Relaxed structures from a DFT study of an adlayer of chd on Ir(100)

They can include metastable forms and reference structures, such as a clean host or a free molecule. Learned potentials proposed many of the starting structures, and made any amorphous part.

A slab (C6H8Ir80), relaxed in rev-vdW-DF2 with the first 48 atoms held:
94
Lattice="10.9144 0 0 0 10.9144 0 0 0 27.5" pbc="T T F"
Ir 0 0 6
Ir 2.729 0 6
Ir 5.457 0 6
Ir 8.186 0 6
Ir 0 2.729 6
Ir 2.729 2.729 6
Ir 5.457 2.729 6
Ir 8.186 2.729 6
Ir 0 5.457 6
Ir 2.729 5.457 6
Ir 5.457 5.457 6
Ir 8.186 5.457 6
Ir 0 8.186 6
Ir 2.729 8.186 6
Ir 5.457 8.186 6
Ir 8.186 8.186 6
Ir 1.364 1.364 7.929
Ir 4.093 1.364 7.929
Ir 6.822 1.364 7.929
Ir 9.55 1.364 7.929
Ir 1.364 4.093 7.929
Ir 4.093 4.093 7.929
Ir 6.822 4.093 7.929
Ir 9.55 4.093 7.929
Ir 1.364 6.822 7.929
Ir 4.093 6.822 7.929
Ir 6.822 6.822 7.929
Ir 9.55 6.822 7.929
Ir 1.364 9.55 7.929
Ir 4.093 9.55 7.929
Ir 6.822 9.55 7.929
Ir 9.55 9.55 7.929
Ir 0 0 9.859
Ir 2.729 0 9.859
Ir 5.457 0 9.859
Ir 8.186 0 9.859
Ir 0 2.729 9.859
Ir 2.729 2.729 9.859
Ir 5.457 2.729 9.859
Ir 8.186 2.729 9.859
Ir 0 5.457 9.859
Ir 2.729 5.457 9.859
Ir 5.457 5.457 9.859
Ir 8.186 5.457 9.859
Ir 0 8.186 9.859
Ir 2.729 8.186 9.859
Ir 5.457 8.186 9.859
Ir 8.186 8.186 9.859
Ir 1.361 1.364 11.846
Ir 4.092 1.364 11.816
Ir 6.821 1.365 11.827
Ir 9.558 1.364 11.813
Ir 1.364 4.09 11.829
Ir 4.095 4.095 11.817
Ir 6.821 4.09 11.83
Ir 9.545 4.093 11.825
Ir 1.371 6.821 11.81
Ir 4.095 6.822 11.814
Ir 6.813 6.822 11.81
Ir 9.546 6.821 11.81
Ir 4.095 9.548 11.817
Ir 1.364 9.553 11.829
Ir 6.821 9.553 11.83
Ir 9.544 9.55 11.825
Ir 5.444 -0.001 13.644
Ir 2.743 2.732 13.645
Ir 5.444 2.729 13.644
Ir 0.002 5.476 13.629
Ir 2.73 5.459 13.639
Ir 5.458 5.458 13.64
Ir 8.181 5.473 13.639
Ir 0.002 8.166 13.629
Ir 2.73 8.184 13.639
Ir 5.458 8.185 13.64
Ir 8.181 8.17 13.639
Ir 2.743 10.911 13.645
Ir 8.204 0.016 13.681
Ir 8.204 2.713 13.682
Ir 10.905 2.749 13.683
Ir 10.905 10.893 13.683
C 8.919 0.617 15.658
C 8.923 2.11 15.659
C 10.268 2.762 15.736
C 10.261 10.874 15.734
H 10.164 3.833 15.959
H 10.15 9.802 15.953
H 8.127 0.168 16.279
H 8.133 2.563 16.28
H 1.384 2.515 16.431
H 1.371 0.183 16.454
C 0.37 0.589 16.673
C 0.381 2.124 16.667
H 0.117 0.231 17.69
H 0.148 2.495 17.684

A slab (C6H8Ir80), relaxed in rev-vdW-DF2 with the first 48 atoms held:
94
Lattice="10.9144 0 0 0 10.9144 0 0 0 27.5" pbc="T T F"
Ir 0 0 6
Ir 2.729 0 6
Ir 5.457 0 6
Ir 8.186 0 6
Ir 0 2.729 6
Ir 2.729 2.729 6
Ir 5.457 2.729 6
Ir 8.186 2.729 6
Ir 0 5.457 6
Ir 2.729 5.457 6
Ir 5.457 5.457 6
Ir 8.186 5.457 6
Ir 0 8.186 6
Ir 2.729 8.186 6
Ir 5.457 8.186 6
Ir 8.186 8.186 6
Ir 1.364 1.364 7.929
Ir 4.093 1.364 7.929
Ir 6.822 1.364 7.929
Ir 9.55 1.364 7.929
Ir 1.364 4.093 7.929
Ir 4.093 4.093 7.929
Ir 6.822 4.093 7.929
Ir 9.55 4.093 7.929
Ir 1.364 6.822 7.929
Ir 4.093 6.822 7.929
Ir 6.822 6.822 7.929
Ir 9.55 6.822 7.929
Ir 1.364 9.55 7.929
Ir 4.093 9.55 7.929
Ir 6.822 9.55 7.929
Ir 9.55 9.55 7.929
Ir 0 0 9.859
Ir 2.729 0 9.859
Ir 5.457 0 9.859
Ir 8.186 0 9.859
Ir 0 2.729 9.859
Ir 2.729 2.729 9.859
Ir 5.457 2.729 9.859
Ir 8.186 2.729 9.859
Ir 0 5.457 9.859
Ir 2.729 5.457 9.859
Ir 5.457 5.457 9.859
Ir 8.186 5.457 9.859
Ir 0 8.186 9.859
Ir 2.729 8.186 9.859
Ir 5.457 8.186 9.859
Ir 8.186 8.186 9.859
Ir 1.364 1.364 11.808
Ir 4.095 1.374 11.805
Ir 6.826 1.361 11.827
Ir 9.547 1.355 11.83
Ir 1.371 4.095 11.809
Ir 4.094 4.096 11.813
Ir 6.818 4.092 11.813
Ir 9.55 4.092 11.809
Ir 1.358 6.823 11.828
Ir 4.093 6.817 11.811
Ir 6.835 6.833 11.831
Ir 9.555 6.829 11.844
Ir 1.359 9.54 11.823
Ir 4.091 9.55 11.806
Ir 9.546 9.549 11.84
Ir 6.827 9.553 11.837
Ir 0.031 0.039 13.648
Ir 2.75 0.006 13.624
Ir 5.437 0.007 13.631
Ir 0.005 2.746 13.63
Ir 2.731 2.73 13.637
Ir 5.456 2.731 13.638
Ir 8.187 2.736 13.643
Ir 0.005 5.439 13.64
Ir 8.183 5.425 13.634
Ir 2.73 5.458 13.639
Ir 5.456 5.456 13.638
Ir 2.737 8.189 13.638
Ir 5.423 8.183 13.629
Ir 8.184 0 13.717
Ir 0.013 8.203 13.722
Ir 8.145 8.166 13.735
H 0.384 10.711 15.483
C 9.181 8.077 15.813
C 10.553 8.598 15.811
C 8.031 8.929 15.788
C 8.212 10.403 15.808
H 9.051 7.034 16.11
H 7.312 0 16.181
H 7.091 8.522 16.176
C 10.712 10.051 16.244
H 0.348 7.921 16.303
H 9.604 0.96 16.61
C 9.434 10.788 16.638
H 0.548 10.109 17.053
H 9.196 10.527 17.689

A slab (C6H8Ir80), relaxed in rev-vdW-DF2 with the first 48 atoms held:
94
Lattice="10.9144 0 0 0 10.9144 0 0 0 27.5" pbc="T T F"
Ir 0 0 6
Ir 2.729 0 6
Ir 5.457 0 6
Ir 8.186 0 6
Ir 0 2.729 6
Ir 2.729 2.729 6
Ir 5.457 2.729 6
Ir 8.186 2.729 6
Ir 0 5.457 6
Ir 2.729 5.457 6
Ir 5.457 5.457 6
Ir 8.186 5.457 6
Ir 0 8.186 6
Ir 2.729 8.186 6
Ir 5.457 8.186 6
Ir 8.186 8.186 6
Ir 1.364 1.364 7.929
Ir 4.093 1.364 7.929
Ir 6.822 1.364 7.929
Ir 9.55 1.364 7.929
Ir 1.364 4.093 7.929
Ir 4.093 4.093 7.929
Ir 6.822 4.093 7.929
Ir 9.55 4.093 7.929
Ir 1.364 6.822 7.929
Ir 4.093 6.822 7.929
Ir 6.822 6.822 7.929
Ir 9.55 6.822 7.929
Ir 1.364 9.55 7.929
Ir 4.093 9.55 7.929
Ir 6.822 9.55 7.929
Ir 9.55 9.55 7.929
Ir 0 0 9.859
Ir 2.729 0 9.859
Ir 5.457 0 9.859
Ir 8.186 0 9.859
Ir 0 2.729 9.859
Ir 2.729 2.729 9.859
Ir 5.457 2.729 9.859
Ir 8.186 2.729 9.859
Ir 0 5.457 9.859
Ir 2.729 5.457 9.859
Ir 5.457 5.457 9.859
Ir 8.186 5.457 9.859
Ir 0 8.186 9.859
Ir 2.729 8.186 9.859
Ir 5.457 8.186 9.859
Ir 8.186 8.186 9.859
Ir 1.364 1.359 11.825
Ir 4.093 1.36 11.81
Ir 6.822 1.359 11.825
Ir 9.55 1.372 11.813
Ir 1.361 4.092 11.829
Ir 4.093 4.1 11.81
Ir 6.824 4.092 11.829
Ir 9.55 4.09 11.846
Ir 1.367 6.823 11.817
Ir 4.093 6.823 11.814
Ir 6.819 6.823 11.817
Ir 9.55 6.82 11.816
Ir 1.362 9.549 11.83
Ir 4.093 9.542 11.81
Ir 6.824 9.549 11.83
Ir 9.55 9.549 11.827
Ir 2.748 2.73 13.63
Ir 5.438 2.73 13.629
Ir 0.003 5.471 13.645
Ir 2.73 5.459 13.639
Ir 5.455 5.459 13.639
Ir 8.182 5.471 13.645
Ir 0 8.172 13.644
Ir 2.729 8.186 13.64
Ir 5.456 8.186 13.64
Ir 8.185 8.172 13.644
Ir 2.744 10.91 13.639
Ir 5.442 10.91 13.639
Ir 8.202 0.018 13.681
Ir 10.899 0.018 13.682
Ir 0.02 2.719 13.683
Ir 8.165 2.719 13.684
C 8.804 0.734 15.658
C 10.297 0.736 15.659
C 0.035 2.08 15.736
C 8.148 2.076 15.735
H 1.107 1.973 15.958
H 7.076 1.967 15.955
H 8.354 10.856 16.279
H 10.749 10.86 16.279
H 10.708 4.109 16.435
H 8.375 4.1 16.454
C 8.779 3.099 16.673
C 10.314 3.106 16.668
H 8.42 2.847 17.69
H 10.683 2.87 17.685

A slab (C6H8Ir80), relaxed in rev-vdW-DF2 with the first 48 atoms held:
94
Lattice="10.9144 0 0 0 10.9144 0 0 0 27.5" pbc="T T F"
Ir 0 0 6
Ir 2.729 0 6
Ir 5.457 0 6
Ir 8.186 0 6
Ir 0 2.729 6
Ir 2.729 2.729 6
Ir 5.457 2.729 6
Ir 8.186 2.729 6
Ir 0 5.457 6
Ir 2.729 5.457 6
Ir 5.457 5.457 6
Ir 8.186 5.457 6
Ir 0 8.186 6
Ir 2.729 8.186 6
Ir 5.457 8.186 6
Ir 8.186 8.186 6
Ir 1.364 1.364 7.929
Ir 4.093 1.364 7.929
Ir 6.822 1.364 7.929
Ir 9.55 1.364 7.929
Ir 1.364 4.093 7.929
Ir 4.093 4.093 7.929
Ir 6.822 4.093 7.929
Ir 9.55 4.093 7.929
Ir 1.364 6.822 7.929
Ir 4.093 6.822 7.929
Ir 6.822 6.822 7.929
Ir 9.55 6.822 7.929
Ir 1.364 9.55 7.929
Ir 4.093 9.55 7.929
Ir 6.822 9.55 7.929
Ir 9.55 9.55 7.929
Ir 0 0 9.859
Ir 2.729 0 9.859
Ir 5.457 0 9.859
Ir 8.186 0 9.859
Ir 0 2.729 9.859
Ir 2.729 2.729 9.859
Ir 5.457 2.729 9.859
Ir 8.186 2.729 9.859
Ir 0 5.457 9.859
Ir 2.729 5.457 9.859
Ir 5.457 5.457 9.859
Ir 8.186 5.457 9.859
Ir 0 8.186 9.859
Ir 2.729 8.186 9.859
Ir 5.457 8.186 9.859
Ir 8.186 8.186 9.859
Ir 4.092 1.35 11.845
Ir 1.378 1.355 11.828
Ir 6.805 1.352 11.832
Ir 9.549 1.37 11.804
Ir 1.361 4.096 11.808
Ir 4.092 4.091 11.81
Ir 6.823 4.091 11.81
Ir 9.55 4.098 11.809
Ir 1.372 6.834 11.82
Ir 4.093 6.832 11.818
Ir 6.816 6.829 11.816
Ir 9.551 6.815 11.806
Ir 9.552 9.549 11.807
Ir 1.367 9.552 11.826
Ir 6.822 9.55 11.821
Ir 4.093 9.551 11.85
Ir 8.207 0.001 13.626
Ir 10.89 0.003 13.624
Ir 8.193 2.733 13.635
Ir 10.906 2.735 13.635
Ir 2.72 2.756 13.631
Ir 5.461 2.755 13.636
Ir 2.727 5.447 13.634
Ir 5.459 5.45 13.633
Ir 8.188 5.454 13.636
Ir 10.911 5.455 13.637
Ir 8.204 8.183 13.632
Ir 10.896 8.183 13.634
Ir 2.694 8.121 13.685
Ir 5.499 8.127 13.668
Ir 5.509 0.045 13.763
Ir 2.677 0.065 13.769
C 3.335 9.663 15.456
C 4.809 9.696 15.508
H 2.853 8.66 15.673
H 5.321 8.734 15.762
C 5.496 0 15.891
C 2.584 10.829 15.886
H 4.953 2.08 16
H 1.544 10.63 16.17
H 6.526 10.772 16.232
C 4.764 1.144 16.571
H 2.723 1.908 16.66
C 3.252 0.946 16.766
H 5.237 1.311 17.554
H 3.07 0.612 17.806

A slab (C12H16Ir80), relaxed in rev-vdW-DF2 with the first 48 atoms held:
108
Lattice="10.9144 0 0 0 10.9144 0 0 0 27.5" pbc="T T F"
Ir 0 0 6
Ir 2.729 0 6
Ir 5.457 0 6
Ir 8.186 0 6
Ir 0 2.729 6
Ir 2.729 2.729 6
Ir 5.457 2.729 6
Ir 8.186 2.729 6
Ir 0 5.457 6
Ir 2.729 5.457 6
Ir 5.457 5.457 6
Ir 8.186 5.457 6
Ir 0 8.186 6
Ir 2.729 8.186 6
Ir 5.457 8.186 6
Ir 8.186 8.186 6
Ir 1.364 1.364 7.929
Ir 4.093 1.364 7.929
Ir 6.822 1.364 7.929
Ir 9.55 1.364 7.929
Ir 1.364 4.093 7.929
Ir 4.093 4.093 7.929
Ir 6.822 4.093 7.929
Ir 9.55 4.093 7.929
Ir 1.364 6.822 7.929
Ir 4.093 6.822 7.929
Ir 6.822 6.822 7.929
Ir 9.55 6.822 7.929
Ir 1.364 9.55 7.929
Ir 4.093 9.55 7.929
Ir 6.822 9.55 7.929
Ir 9.55 9.55 7.929
Ir 0 0 9.859
Ir 2.729 0 9.859
Ir 5.457 0 9.859
Ir 8.186 0 9.859
Ir 0 2.729 9.859
Ir 2.729 2.729 9.859
Ir 5.457 2.729 9.859
Ir 8.186 2.729 9.859
Ir 0 5.457 9.859
Ir 2.729 5.457 9.859
Ir 5.457 5.457 9.859
Ir 8.186 5.457 9.859
Ir 0 8.186 9.859
Ir 2.729 8.186 9.859
Ir 5.457 8.186 9.859
Ir 8.186 8.186 9.859
Ir 1.361 1.364 11.816
Ir 4.104 1.364 11.805
Ir 6.828 1.364 11.84
Ir 9.535 1.364 11.804
Ir 1.359 4.09 11.835
Ir 4.091 4.1 11.825
Ir 6.823 4.086 11.825
Ir 9.555 4.096 11.835
Ir 1.379 6.821 11.804
Ir 4.086 6.822 11.84
Ir 6.811 6.822 11.805
Ir 9.553 6.822 11.816
Ir 4.091 9.543 11.825
Ir 9.555 9.548 11.835
Ir 1.359 9.553 11.835
Ir 6.823 9.557 11.825
Ir 2.747 0.02 13.631
Ir 5.444 -0.001 13.644
Ir 2.747 2.709 13.631
Ir 5.444 2.729 13.644
Ir 5.47 5.457 13.644
Ir 8.168 5.477 13.631
Ir 5.47 8.186 13.644
Ir 8.168 8.166 13.632
Ir 10.894 0.03 13.678
Ir 8.196 2.748 13.684
Ir 10.894 2.698 13.678
Ir 2.719 5.438 13.685
Ir 0.021 5.488 13.677
Ir 0.021 8.155 13.678
Ir 2.718 8.205 13.684
Ir 8.196 10.896 13.685
C 10.191 0.617 15.657
C 10.191 2.114 15.657
C 8.843 2.765 15.733
C 2.07 5.42 15.733
C 0.723 6.072 15.656
C 0.726 7.569 15.658
C 2.074 8.219 15.733
C 8.842 10.881 15.733
H 8.948 3.838 15.952
H 1.964 4.347 15.951
H 1.971 9.292 15.955
H 8.947 9.808 15.954
H 0.06 0.173 16.295
H 0.061 2.558 16.295
H 10.852 5.63 16.294
H 10.857 8.014 16.296
H 4.102 7.969 16.428
H 6.823 0.2 16.459
H 6.822 2.531 16.454
H 4.083 5.639 16.482
C 7.826 0.599 16.68
C 7.825 2.134 16.678
C 3.081 6.05 16.686
C 3.098 7.585 16.671
H 8.079 0.237 17.696
H 8.074 2.499 17.694
H 2.81 5.7 17.702
H 2.869 7.962 17.687

A slab (C12H16Ir80), relaxed in rev-vdW-DF2 with the first 48 atoms held:
108
Lattice="10.9144 0 0 0 10.9144 0 0 0 27.5" pbc="T T F"
Ir 0 0 6
Ir 2.729 0 6
Ir 5.457 0 6
Ir 8.186 0 6
Ir 0 2.729 6
Ir 2.729 2.729 6
Ir 5.457 2.729 6
Ir 8.186 2.729 6
Ir 0 5.457 6
Ir 2.729 5.457 6
Ir 5.457 5.457 6
Ir 8.186 5.457 6
Ir 0 8.186 6
Ir 2.729 8.186 6
Ir 5.457 8.186 6
Ir 8.186 8.186 6
Ir 1.364 1.364 7.929
Ir 4.093 1.364 7.929
Ir 6.822 1.364 7.929
Ir 9.55 1.364 7.929
Ir 1.364 4.093 7.929
Ir 4.093 4.093 7.929
Ir 6.822 4.093 7.929
Ir 9.55 4.093 7.929
Ir 1.364 6.822 7.929
Ir 4.093 6.822 7.929
Ir 6.822 6.822 7.929
Ir 9.55 6.822 7.929
Ir 1.364 9.55 7.929
Ir 4.093 9.55 7.929
Ir 6.822 9.55 7.929
Ir 9.55 9.55 7.929
Ir 0 0 9.859
Ir 2.729 0 9.859
Ir 5.457 0 9.859
Ir 8.186 0 9.859
Ir 0 2.729 9.859
Ir 2.729 2.729 9.859
Ir 5.457 2.729 9.859
Ir 8.186 2.729 9.859
Ir 0 5.457 9.859
Ir 2.729 5.457 9.859
Ir 5.457 5.457 9.859
Ir 8.186 5.457 9.859
Ir 0 8.186 9.859
Ir 2.729 8.186 9.859
Ir 5.457 8.186 9.859
Ir 8.186 8.186 9.859
Ir 1.367 1.366 11.811
Ir 4.104 1.362 11.829
Ir 6.82 1.355 11.822
Ir 9.548 1.376 11.815
Ir 1.348 4.095 11.8
Ir 4.093 4.091 11.816
Ir 6.829 4.093 11.807
Ir 9.553 4.094 11.839
Ir 1.375 6.825 11.833
Ir 4.089 6.825 11.846
Ir 6.809 6.838 11.827
Ir 9.553 6.814 11.821
Ir 1.377 9.546 11.815
Ir 4.103 9.546 11.83
Ir 9.542 9.549 11.798
Ir 6.813 9.554 11.837
Ir 2.694 0.01 13.63
Ir 8.204 0.003 13.637
Ir 5.469 2.736 13.64
Ir 8.171 2.727 13.642
Ir 5.474 5.424 13.633
Ir 8.174 5.459 13.642
Ir 8.218 8.185 13.633
Ir 10.905 8.208 13.63
Ir 10.895 10.898 13.615
Ir 5.442 0.014 13.718
Ir 0.006 2.707 13.681
Ir 2.708 2.756 13.668
Ir 2.706 5.424 13.672
Ir 0.008 5.474 13.683
Ir 5.479 8.147 13.735
Ir 2.735 8.206 13.72
H 2.996 0.408 15.497
C 1.997 3.327 15.645
C 1.998 4.823 15.645
C 0.649 2.676 15.726
C 0.649 5.474 15.729
C 4.724 8.052 15.79
C 3.25 8.252 15.809
C 5.588 9.193 15.811
C 5.08 10.571 15.814
H 0.751 1.601 15.943
H 0.749 6.548 15.951
H 6.632 9.052 16.099
H 5.121 7.109 16.18
H 2.736 7.365 16.201
H 5.772 0.358 16.298
H 2.782 2.89 16.286
H 2.784 5.253 16.29
C 3.633 10.747 16.268
H 9.549 2.909 16.463
H 9.549 5.24 16.466
H 1.798 9.654 16.629
C 10.554 3.306 16.681
C 10.554 4.842 16.683
C 2.884 9.472 16.653
H 3.596 0.567 17.094
H 10.811 2.942 17.696
H 10.812 5.204 17.697
H 3.146 9.218 17.701

A slab (C12H16Ir80), relaxed in rev-vdW-DF2 with the first 48 atoms held:
108
Lattice="10.9144 0 0 0 10.9144 0 0 0 27.5" pbc="T T F"
Ir 0 0 6
Ir 2.729 0 6
Ir 5.457 0 6
Ir 8.186 0 6
Ir 0 2.729 6
Ir 2.729 2.729 6
Ir 5.457 2.729 6
Ir 8.186 2.729 6
Ir 0 5.457 6
Ir 2.729 5.457 6
Ir 5.457 5.457 6
Ir 8.186 5.457 6
Ir 0 8.186 6
Ir 2.729 8.186 6
Ir 5.457 8.186 6
Ir 8.186 8.186 6
Ir 1.364 1.364 7.929
Ir 4.093 1.364 7.929
Ir 6.822 1.364 7.929
Ir 9.55 1.364 7.929
Ir 1.364 4.093 7.929
Ir 4.093 4.093 7.929
Ir 6.822 4.093 7.929
Ir 9.55 4.093 7.929
Ir 1.364 6.822 7.929
Ir 4.093 6.822 7.929
Ir 6.822 6.822 7.929
Ir 9.55 6.822 7.929
Ir 1.364 9.55 7.929
Ir 4.093 9.55 7.929
Ir 6.822 9.55 7.929
Ir 9.55 9.55 7.929
Ir 0 0 9.859
Ir 2.729 0 9.859
Ir 5.457 0 9.859
Ir 8.186 0 9.859
Ir 0 2.729 9.859
Ir 2.729 2.729 9.859
Ir 5.457 2.729 9.859
Ir 8.186 2.729 9.859
Ir 0 5.457 9.859
Ir 2.729 5.457 9.859
Ir 5.457 5.457 9.859
Ir 8.186 5.457 9.859
Ir 0 8.186 9.859
Ir 2.729 8.186 9.859
Ir 5.457 8.186 9.859
Ir 8.186 8.186 9.859
Ir 1.352 1.365 11.833
Ir 4.087 1.365 11.804
Ir 6.829 1.364 11.815
Ir 9.56 1.364 11.81
Ir 1.363 4.093 11.837
Ir 4.089 4.096 11.822
Ir 6.82 4.093 11.837
Ir 9.546 4.09 11.822
Ir 1.371 6.822 11.815
Ir 4.103 6.822 11.81
Ir 6.809 6.822 11.833
Ir 9.545 6.822 11.804
Ir 4.088 9.547 11.822
Ir 1.363 9.551 11.837
Ir 6.82 9.55 11.837
Ir 9.546 9.553 11.822
Ir 2.738 0.015 13.642
Ir 5.444 0.021 13.632
Ir 2.738 2.714 13.642
Ir 5.444 2.708 13.632
Ir 8.195 5.472 13.642
Ir 10.901 5.479 13.632
Ir 8.196 8.171 13.642
Ir 10.901 8.165 13.632
Ir 8.205 0.016 13.681
Ir 8.204 2.713 13.68
Ir 10.905 2.749 13.682
Ir 5.449 5.439 13.683
Ir 2.748 5.473 13.681
Ir 2.747 8.17 13.68
Ir 5.448 8.206 13.682
Ir 10.906 10.896 13.684
C 8.921 0.618 15.657
C 8.919 2.113 15.657
C 10.263 2.769 15.733
C 4.811 5.425 15.736
C 3.465 6.075 15.657
C 3.462 7.57 15.657
C 4.806 8.226 15.733
C 10.268 10.883 15.736
H 10.151 3.842 15.953
H 4.704 4.353 15.958
H 4.695 9.298 15.953
H 10.161 9.81 15.959
H 8.134 0.17 16.286
H 8.13 2.56 16.285
H 2.677 5.627 16.286
H 2.673 8.017 16.285
H 1.376 2.532 16.436
H 6.833 7.989 16.437
H 1.373 0.205 16.464
H 6.831 5.662 16.462
C 0.369 0.604 16.681
C 0.373 2.14 16.672
C 5.827 6.061 16.68
C 5.83 7.597 16.673
H 0.113 0.249 17.699
H 0.134 2.51 17.689
H 5.573 5.704 17.698
H 5.591 7.966 17.689

A slab (C12H16Ir80), relaxed in rev-vdW-DF2 with the first 48 atoms held:
108
Lattice="10.9144 0 0 0 10.9144 0 0 0 27.5" pbc="T T F"
Ir 0 0 6
Ir 2.729 0 6
Ir 5.457 0 6
Ir 8.186 0 6
Ir 0 2.729 6
Ir 2.729 2.729 6
Ir 5.457 2.729 6
Ir 8.186 2.729 6
Ir 0 5.457 6
Ir 2.729 5.457 6
Ir 5.457 5.457 6
Ir 8.186 5.457 6
Ir 0 8.186 6
Ir 2.729 8.186 6
Ir 5.457 8.186 6
Ir 8.186 8.186 6
Ir 1.364 1.364 7.929
Ir 4.093 1.364 7.929
Ir 6.822 1.364 7.929
Ir 9.55 1.364 7.929
Ir 1.364 4.093 7.929
Ir 4.093 4.093 7.929
Ir 6.822 4.093 7.929
Ir 9.55 4.093 7.929
Ir 1.364 6.822 7.929
Ir 4.093 6.822 7.929
Ir 6.822 6.822 7.929
Ir 9.55 6.822 7.929
Ir 1.364 9.55 7.929
Ir 4.093 9.55 7.929
Ir 6.822 9.55 7.929
Ir 9.55 9.55 7.929
Ir 0 0 9.859
Ir 2.729 0 9.859
Ir 5.457 0 9.859
Ir 8.186 0 9.859
Ir 0 2.729 9.859
Ir 2.729 2.729 9.859
Ir 5.457 2.729 9.859
Ir 8.186 2.729 9.859
Ir 0 5.457 9.859
Ir 2.729 5.457 9.859
Ir 5.457 5.457 9.859
Ir 8.186 5.457 9.859
Ir 0 8.186 9.859
Ir 2.729 8.186 9.859
Ir 5.457 8.186 9.859
Ir 8.186 8.186 9.859
Ir 1.369 1.358 11.832
Ir 4.095 1.351 11.83
Ir 6.817 1.37 11.846
Ir 9.552 1.364 11.82
Ir 1.361 4.089 11.812
Ir 4.103 4.083 11.812
Ir 6.82 4.08 11.831
Ir 9.549 4.105 11.805
Ir 1.35 6.823 11.811
Ir 4.093 6.827 11.795
Ir 6.831 6.82 11.818
Ir 9.548 6.816 11.838
Ir 9.552 9.544 11.809
Ir 1.371 9.555 11.823
Ir 4.09 9.557 11.833
Ir 6.807 9.565 11.827
Ir 2.707 2.753 13.631
Ir 2.743 5.478 13.611
Ir 5.434 5.467 13.627
Ir 0.001 8.199 13.641
Ir 2.723 8.165 13.629
Ir 5.458 8.151 13.628
Ir 8.185 8.199 13.641
Ir 8.218 10.897 13.636
Ir 10.91 10.901 13.646
Ir 5.421 2.731 13.717
Ir 10.889 2.749 13.678
Ir 8.214 2.75 13.679
Ir 0.02 5.452 13.683
Ir 8.166 5.45 13.681
Ir 2.727 10.913 13.718
Ir 5.484 10.875 13.741
H 2.99 3.069 15.511
C 8.793 3.467 15.652
C 10.291 3.463 15.652
C 0.032 4.809 15.73
C 8.15 4.819 15.729
C 3.234 0 15.811
C 5.579 0.924 15.811
C 5.08 2.31 15.807
C 4.705 10.706 15.789
H 7.075 4.726 15.948
H 1.105 4.702 15.952
H 6.615 0.772 16.12
H 5.095 9.753 16.16
H 2.708 10.021 16.178
C 3.635 2.492 16.277
H 8.354 2.689 16.301
H 10.728 2.678 16.292
H 5.772 3 16.31
H 8.387 6.834 16.465
H 10.717 6.83 16.452
H 1.798 1.405 16.647
C 2.883 1.218 16.662
C 8.784 5.829 16.682
C 10.32 5.827 16.678
H 3.608 3.227 17.102
H 3.149 0.959 17.707
H 8.423 5.571 17.698
H 10.685 5.577 17.694

A slab (C18H24Ir80), relaxed in rev-vdW-DF2 with the first 48 atoms held:
122
Lattice="10.9144 0 0 0 10.9144 0 0 0 27.5" pbc="T T F"
Ir 0 0 6
Ir 2.729 0 6
Ir 5.457 0 6
Ir 8.186 0 6
Ir 0 2.729 6
Ir 2.729 2.729 6
Ir 5.457 2.729 6
Ir 8.186 2.729 6
Ir 0 5.457 6
Ir 2.729 5.457 6
Ir 5.457 5.457 6
Ir 8.186 5.457 6
Ir 0 8.186 6
Ir 2.729 8.186 6
Ir 5.457 8.186 6
Ir 8.186 8.186 6
Ir 1.364 1.364 7.929
Ir 4.093 1.364 7.929
Ir 6.822 1.364 7.929
Ir 9.55 1.364 7.929
Ir 1.364 4.093 7.929
Ir 4.093 4.093 7.929
Ir 6.822 4.093 7.929
Ir 9.55 4.093 7.929
Ir 1.364 6.822 7.929
Ir 4.093 6.822 7.929
Ir 6.822 6.822 7.929
Ir 9.55 6.822 7.929
Ir 1.364 9.55 7.929
Ir 4.093 9.55 7.929
Ir 6.822 9.55 7.929
Ir 9.55 9.55 7.929
Ir 0 0 9.859
Ir 2.729 0 9.859
Ir 5.457 0 9.859
Ir 8.186 0 9.859
Ir 0 2.729 9.859
Ir 2.729 2.729 9.859
Ir 5.457 2.729 9.859
Ir 8.186 2.729 9.859
Ir 0 5.457 9.859
Ir 2.729 5.457 9.859
Ir 5.457 5.457 9.859
Ir 8.186 5.457 9.859
Ir 0 8.186 9.859
Ir 2.729 8.186 9.859
Ir 5.457 8.186 9.859
Ir 8.186 8.186 9.859
Ir 1.367 1.367 11.805
Ir 4.08 1.365 11.834
Ir 6.82 1.364 11.795
Ir 9.551 1.363 11.816
Ir 4.086 4.083 11.828
Ir 6.822 4.092 11.813
Ir 9.554 4.092 11.838
Ir 1.359 6.819 11.83
Ir 4.111 6.822 11.799
Ir 6.819 6.823 11.826
Ir 9.535 6.822 11.815
Ir 1.356 9.542 11.846
Ir 6.824 9.549 11.812
Ir 4.087 9.558 11.828
Ir 9.557 9.552 11.841
Ir 1.355 4.102 11.854
Ir 5.476 0.017 13.628
Ir 8.168 0.014 13.636
Ir 5.473 2.712 13.63
Ir 8.167 2.719 13.637
Ir 8.176 5.443 13.638
Ir 8.165 8.196 13.641
Ir 0.015 0.025 13.68
Ir 0.007 2.696 13.676
Ir 2.716 2.736 13.705
Ir 5.463 5.442 13.669
Ir 2.778 5.484 13.665
Ir 10.876 5.493 13.7
Ir 2.763 8.149 13.656
Ir 5.454 8.209 13.687
Ir 10.884 8.158 13.703
Ir 2.714 10.907 13.687
C 0.674 2.089 15.649
C 3.51 6.054 15.638
C 3.445 7.551 15.623
C 0.718 0.597 15.66
C 2.008 2.768 15.74
C 4.878 5.454 15.721
C 4.767 8.246 15.72
C 2.083 10.897 15.736
C 10.842 6.116 15.77
C 10.745 7.621 15.774
H 8.601 7.971 15.808
H 4.624 9.315 15.925
H 1.86 3.833 15.956
H 4.81 4.383 15.957
H 0.947 5.786 16.019
H 1.991 9.83 15.974
H 0.732 8.085 16.206
H 10.863 0.134 16.3
H 4.126 0.387 16.33
H 10.797 2.504 16.295
H 2.777 5.592 16.321
H 6.913 5.885 16.283
H 2.666 7.947 16.299
H 9.79 4.3 16.473
C 9.502 8.169 16.456
C 9.865 5.382 16.606
C 5.898 6.132 16.631
H 9.562 9.262 16.561
C 3.107 0.643 16.663
H 3.94 2.656 16.72
C 5.712 7.65 16.75
H 6.673 8.182 16.717
C 2.956 2.163 16.769
H 5.807 5.669 17.634
C 9.172 5.987 17.59
H 2.99 0.188 17.666
H 5.265 7.883 17.739
H 2.533 2.42 17.761
C 9.24 7.47 17.796
H 8.309 7.846 18.249
H 8.54 5.39 18.253
H 10.047 7.726 18.512
